First-principles data

- NbAs (I4₁md, #109), freestanding 0.68-nm-thick (112)-oriented thin film, 6 atomic layers thick, inequivalent surfaces, Nb-terminated top covered by an ordered hydrogen overlayer at 3.2 atoms nm⁻²: PBEsol on rescaled r2SCAN geometries (remark: functionals differ widely on its moments) largest atomic magnetic moment 0.22 μB, lowest atomic magnetic moment (negative if opposed to the largest) 0.00 μB, net sum of the atomic magnetic moments (per 13-atom cell) 0.60 μB
- Cu (Fm3̄m, #225), decohesion at a (111) layer of ruthenium atoms substituting for copper, Ru areal density 18.09 nm⁻², i.e. 1 per 2D primitive cell, uncharged cell, interlayer spacing 2.06 Å at the cut: r²SCAN largest atomic magnetic moment (at a rigid opening of 0.45 Å) 0.48 μB, largest atomic magnetic moment (at a rigid opening of 0.65 Å) 0.51 μB, largest atomic magnetic moment (at a rigid opening of 0.9 Å) 0.55 μB, largest atomic magnetic moment (at a rigid opening of 1.4 Å) 0.61 μB, largest atomic magnetic moment (at a rigid opening of 2.2 Å) 0.63 μB, largest atomic magnetic moment (rigidly separated, far apart) 0.61 μB
- TiAl (P4/mmm, #123), free-standing [110] NW (diameter 1.14 nm), Al₉Ti₉ repeat unit of 18 atoms, indices of the 4-atom cell: RPBE on rescaled r2SCAN geometries largest atomic magnetic moment 1.25 μB, lowest atomic magnetic moment (negative if opposed to the largest) -1.21 μB, net sum of the atomic magnetic moments (per 18-atom cell) 2.26 μB
- VSi₂ (P6₂22, #180), freestanding 0.74-nm-thick (101̄1)-oriented thin film, 16-atomic-layer slab with two Si-terminated surfaces, each cleaved 0.60 Å above the underlying Si layer: RPBE on rescaled r2SCAN geometries (remark: functionals differ widely on its moments) largest atomic magnetic moment 0.14 μB, lowest atomic magnetic moment (negative if opposed to the largest) 0.00 μB, net sum of the atomic magnetic moments (per 20-atom cell) 0.40 μB
- TiSi2 (Cmcm), free-standing 0.95 nm diameter [001] nanowire, 18 atoms per repeat, as Ti6Si12: RPBE on rescaled r2SCAN geometries (remark: its moments gain little, and may vanish with more k-points) largest atomic magnetic moment 0.00 μB
- Re (P63/mmc), free-standing 0.45 nm diameter [2-1-10] nanowire, 3 atoms per repeat: RPBE on rescaled r2SCAN geometries (remark: functionals differ widely on its moments) largest atomic magnetic moment 0.00 μB
- Co (P6₃/mmc, #194), freestanding 3.96-nm-thick (0001)-oriented thin film, thickness of 20 atomic planes: RPBE on rescaled PBEsol geometries largest atomic magnetic moment 1.76 μB, lowest atomic magnetic moment (negative if opposed to the largest) 1.66 μB, net sum of the atomic magnetic moments (per 20-atom cell) 33.54 μB
- Ag (Fm3̄m, #225), freestanding 1.19-nm-thick (111)-oriented thin film, 5-atomic-layer slab, ordered O adsorption on the top side at a coverage of 6.9 × 10¹⁴ atoms/cm²: RPBE on rescaled r2SCAN geometries largest atomic magnetic moment 0.36 μB, lowest atomic magnetic moment (negative if opposed to the largest) 0.00 μB, net sum of the atomic magnetic moments (per 11-atom cell) 0.48 μB